Computed values

With AM05, we obtain for monoclinic Ni4TiZrHfAs4 (space group Pm) (remark: doubtful: the average over energy may be far from the value at the Fermi level itself, and can even change the other way) a density of states within about 0.4 eV of the Fermi level of 0.419 states/eV per atom.

Calculations on neutral N on the In site (site 1 of 6) in trigonal In6NP5 (space group P3m1) (36-atom host supercell, chemical potentials taken from the elemental phases) with DFT (LDA) yield a defect formation energy of 3.30 eV.

With DFT-HSE06, we obtain for neutral Ni on the W site in tetragonal Ni2CoW (space group I-4m2) (32-atom host supercell, chemical potentials taken from the elemental phases) (remark: doubtful: it includes the strain energy of another functional's geometry) a defect formation energy of 1.34 eV.

Calculations on PdAgF4 (space group P21/c) with SevenNet-l3i5 (machine-learned potential) yield a bulk modulus of 37 GPa.

With DFT-r2SCAN, we obtain for a neutral vacancy on the Y sublattice in tetragonal Au2YMg (space group P4/mmm) (32-atom supercell) (remark: doubtful: a label or description may not fit the structure that was computed) a mean outward shift of the defect site's first shell of neighbours of -0.013 Å.

Calculations on Y substituting for W in D019 WCo3 (space group P63/mmc) (1 in 6) with PBEsol+DMFT yield a largest lasting moment of a d shell in the paramagnet of 0.246 μB and a largest instantaneous moment of a d shell of 1.461 μB.

Calculations on a (110)-oriented tetragonal AlZn4Ti5 surface (space group P4/mmm) (5.9 Å thick layer) with DFT-PBEsol (remark: doubtful) yield a net moment of 0.00 μB per atom.

Calculations on Pb4CdTeS4 (space group Immm) with DFT-PBEsol (remark: doubtful: the cell and its end members may not have kept one structure) yield an energy of mixing from Pb4CdTe5 and Pb4CdS5 in the Immm structure of 29.26 meV/atom.

With DFT-r2SCAN, we obtain for neutral Ti on the Ni site in cubic InZnNiTi (space group F-43m) (32-atom supercell) a density of states within about 0.4 eV of the Fermi level of 0.487 states/eV per atom.

With DFT-r2SCAN, we obtain for monoclinic Ni2PtIrSi4 (space group Pm) an energy of formation of -0.60 eV per atom.

Calculations on a (11-20)-oriented rhombohedral Sn6Cu5Au surface (space group R-3) (3.6 Å thick layer) with DFT-HSE06 yield a density of states within about 0.2 eV of the Fermi level of 0.470 states/eV per atom.

Calculations on monoclinic SnGeHf2Br12 (space group C2/m) with DFT-HSE06 yield a computed band gap of 3.07 eV.